Calculated properties

MgAlCH (P4/mmm, tetragonal), -0.75% [110] uniaxial strain by r2SCAN meta-GGA => density of electronic states g(E) within roughly 0.2 eV on either side of the Fermi level 0.065 states/eV per atom, strain energy 0.283 meV atom⁻¹, σ$_{uniaxial}$ (tensile > 0) -1.154 GPa
bismuth oxytelluride (Bi$_{2}$O$_{2}$Te) (R3m, rhombohedral) by rev-vdW-DF2 => a-axis lattice constant 3.852 angstrom, cell parameter along the c axis 25.16 angstrom, crystallographic density D$_{x}$ 8.898 g/cm^3, average distance from each atom to its closest neighbor 2.574 angstrom, minimum first-shell distance around Te 2.978 angstrom, distance from Te to its farthest first-shell neighbor 2.978 angstrom
PdAu (R$\bar{3}$m, rhombohedral), (0001) biaxial strain, ε = +2.25% by r2SCAN meta-GGA => density of electronic states g(E) within roughly 0.2 eV on either side of the Fermi level 0.585 states/eV per atom, ⟨v$_{F}$⟩ 5.215 10⁵ m/s
ReSTe (P$\bar{6}$m2, hexagonal) by rev-vdW-DF2 => a-axis lattice constant 3.350 angstrom, cell parameter along the c axis 13.01 angstrom, crystallographic density D$_{x}$ 9.080 g/cm^3, average distance from each atom to its closest neighbor 2.565 angstrom
Li8VO6 (R-3), +2% biaxial strain in the (0001) plane by SCAN => maximum local spin moment 1.025 μ_B
ordered SnS$_{1.5}$Se$_{0.5}$, 2D form by DFT (PBEsol) => a-axis lattice constant 3.687 angstrom, cell parameter along the b axis 6.376 angstrom, average distance from each atom to its closest neighbor 2.592 angstrom, geometric thickness (center to center of the outermost atoms) 3.095 angstrom, minimum first-shell distance around Se 2.682 angstrom, distance from Se to its farthest first-shell neighbor 2.685 angstrom
Rb4PtNiH4 (P4/mmm) by MACE-MPA-0 (machine-learned potential) => min. optical phonon freq. at Γ (imag. as negative) 25.97 cm⁻¹
SnZr$_{2}$WTe$_{8}$ (P3m1, trigonal) by rev-vdW-DF2 => formation energy from the elements -0.39 eV/atom
α-germanium selenide by PET-OMAD-S (machine-learned potential) (remark: doubtful: it includes the strain energy of another functional's geometry) => energy relative to the rock-salt phase 9.67 meV atom⁻¹
In$_{4}$PAs$_{2}$Sb (P3m1, trigonal), ordered, space group P3m1, 30% unlike pairs by AM05 (remark: doubtful: it includes the strain energy of another functional's geometry) => energy difference ΔE with respect to the P3m1 arrangement having 20% dissimilar-atom pairs 0.203 meV atom⁻¹
Co2PtNiSi4 (Pm) by GFN1-xTB (tight binding) (remark: doubtful: it relaxed to a cell whose proportions differ from the given one's by over 8%) => min. optical phonon freq. at Γ (imag. as negative) 83.62 cm⁻¹
Ti$_{4}$O$_{5}$ (I4/m, tetragonal) by DFT (PBE) => theoretical E$_{gap}$ 0.00 eV
Co$_{2}$PBr (R3m, rhombohedral) by SevenNet-l3i5 (machine-learned potential) => bulk modulus B$_{0}$ 87 GPa
ordered Sn$_{0.5}$Ge$_{0.25}$Si$_{0.25}$ (R3m, rhombohedral), -1% [0001] uniaxial strain by DFT-LDA => mean transverse normal strain 0.292 %
TiPtTe4 (P2/m) by DFT-LDA => density of electronic states g(E) within roughly 0.2 eV on either side of the Fermi level 0.628 states/eV per atom, maximum local spin moment 0.000 μ_B
Co$_{3}$NiSiPb (P3m1, trigonal), -0.5% [0001] uniaxial strain by DFT (PBE) => magnetization M 0.40 μB per atom
Bi$_{3}$SbTe$_{6}$ (Pm, monoclinic), +1.2% [100] uniaxial strain by GFN1-xTB (tight binding) => atomic volume 30.4 A^3/atom
cadmium sulfide (CdS), 2D form by DFT (PBEsol) => CBM depth below vacuum 4.47 eV
Li4TiCO6 (C2), -3% biaxial strain in the (001) plane by HSE06 hybrid DFT => theoretical E$_{g}$^dir 6.234 eV
GeSi2O6 (C222), +1.5% uniaxial strain along [001] by DFT (PBEsol) => atomic volume 14.6 A^3/atom
HgSiCSe, 2D form, biaxial strain ε$_{∥}$ = +1.5% by PET-OMAD-S (machine-learned potential) => strain energy 4.922 meV atom⁻¹, avg. in-plane σ$_{2D}$ (tension > 0) 1.630 N/m
ordered Zr$_{0.6}$Hf$_{0.4}$O$_{2}$ (I4/mmm, tetragonal), at p = 1.5 GPa by DFT (PBE) => a-axis lattice constant 3.599 angstrom, cell parameter along the c axis 25.45 angstrom, crystallographic density D$_{x}$ 7.968 g/cm^3, average distance from each atom to its closest neighbor 2.200 angstrom
CuZr (Cm, monoclinic), (010) biaxial strain, ε = -1% by EAM (force field) (remark: doubtful: it relaxed to a cell whose proportions differ from the given one's by over 8%) => atomic volume 18.0 A^3/atom
V$_{10}$RuPd$_{4}$ (P4$_{2}$/mnm, tetragonal) by DFT (PBE) => a-axis lattice constant 9.414 angstrom, cell parameter along the c axis 4.770 angstrom